First-principles data

cubic PaSi$_{3}$ (#225) (no spin) was studied in r²SCAN, where its formation energy equals -0.34 eV per atom. trigonal GeAsTe$_{2}$I (#156) was studied in r²SCAN, where its electronic permittivity equals 25.71. Within r²SCAN, orthorhombic Tc$_{2}$ReTa$_{3}$ (#65) is found to have a calculated band gap of 0.00 eV. Within r2SCAN+rVV10, Li5Bi6 (Immm) is found to have a density of 7.83 g/cm³, an energy above competing phases of 37 meV/atom, a cohesive energy of 2.47 eV/atom and a states at Fermi level of 0.37 per eV per atom. Within r2SCAN+rVV10, orthorhombic Ta$_{2}$BaS$_{4}$ (#25) is found to have a binding energy of the indirect exciton with the ions' screening of 0.0223 eV, a binding energy of the lowest exciton with the ions' screening of 0.0223 eV, a radius of the lowest exciton with the ions' screening of 22.7 Å, a share by which the ions weaken the lowest exciton's binding of 28 % and a phonon energy under which nine tenths of the ions' screening lies of 20 meV. Within r2SCAN+rVV10, elpasolite Cs2LiYCl6 (Fm-3m) is found to have a highest vibration at Γ, without the longitudinal shift of 290 cm⁻¹, a strongest Raman line between 120 and 400 cm⁻¹ of 141 cm⁻¹, a scattering efficiency of the strongest Raman line between 120 and 400 cm⁻¹ of 93.0 10⁻⁹ per cm and steradian, a scattering efficiency of all the Raman lines between 120 and 400 cm⁻¹, longitudinal ones aside of 135.7 10⁻⁹ per cm and steradian and a share of the strongest Raman line between 120 and 400 cm⁻¹ in the spectrum's area of 67 %. tetragonal Ga$_{4}$Ti$_{2}$Hf (#139) was studied in r²SCAN, where its density equals 8.03 g/cm³, its cohesive energy equals 4.40 eV/atom and its states at Fermi level equals 0.605 per eV per atom. cubic In$_{3}$Lu$_{3}$SiF$_{22}$ (#225) was studied in r²SCAN, where its electronic permittivity equals 2.00, its lowest optical vibration at Γ equals -31 cm⁻¹ and its highest vibration at Γ, with the longitudinal shift equals 747 cm⁻¹. tetragonal CdHgMg (#99) was studied in r²SCAN, where its lowest plasma frequency of any direction equals 8.17 eV, its highest plasma frequency of any direction equals 8.42 eV, its root-mean-square Fermi velocity equals 13.49 10⁵ m/s, its resistivity times mean free path equals 10.1 10⁻¹⁶ Ω m², its resistivity times mean free path, along the best axis equals 9.6 10⁻¹⁶ Ω m² and its resistivity times mean free path, along the worst axis equals 10.4 10⁻¹⁶ Ω m². rhombohedral perovskite CoLaO$_{3}$ was studied in DD-r2SCANH with spin-orbit coupling, where its excess of the least direct gap over the band gap by DD-r2SCANH equals 0.05 eV. SrAl2Te4 (I422) was studied in r²SCAN, where its net magnetic moment equals 0.00 μB per atom. NdRu2Si2 (I4/mmm) was studied in r²SCAN, where its density equals 7.75 g/cm³, its energy above competing phases equals -173 meV/atom and its states at Fermi level equals 0.41 per eV per atom. trigonal Ni$_{2}$KS$_{3}$ (#164) was studied in HSE, where its calculated least direct gap equals 1.47 eV. Within AMSET (r2SCAN's bands fitted to HSE06's, with spin-orbit coupling), tetragonal Zn$_{3}$HgTe$_{4}$ (#121) (temperature: 300, bands: hse06, carriers: electrons, doping: 19) is found to have a Seebeck coefficient with 10¹⁹ electrons per cm³ at 300 K by AMSET of -76 μV/K. Within r²SCAN, cubic MoZnO$_{4}$ (#227) is found to have a formation energy of -1.91 eV per atom. Experimentally, MoZnO4 (P-1) has a formation enthalpy of -1139.7 kJ/mol, or -1.9687 eV/atom. Ti3Mo3Sn2 (R32) was studied in r²SCAN, where its volume equals 16.9 Å³ per atom. orthorhombic SnICl (#62) was studied in r²SCAN, where its electronic permittivity equals 6.05. Within r²SCAN, rhombohedral In$_{2}$MgLi$_{2}$ (#166) is found to have a volume of 19.8 Å³ per atom. tetragonal CdTl$_{2}$SiTe$_{4}$ (#121) was studied in r2SCAN, of the electrons alone, where its birefringence equals 0.065 and its refractive index equals 3.258. Within r²SCAN, monoclinic IrLa$_{2}$Ge$_{2}$ (#12) is found to have a volume of 23.9 Å³ per atom. Within r²SCAN, monoclinic Sc$_{2}$SrS$_{4}$ (#10) is found to have a bulk modulus of 57 GPa. Within r²SCAN, AlB2-type MgB$_{2}$ (#191) is found to have a formation energy of -0.18 eV per atom. Experimentally, MgB2 (P6/mmm) has a formation enthalpy of -13.3 kcal/mol (298 K). monoclinic PdAs$_{2}$ (#15) was studied in HSE, where its calculated band gap equals 0.76 eV. orthorhombic RhHfGe (#62) was studied in r²SCAN, where its calculated band gap equals 0.00 eV.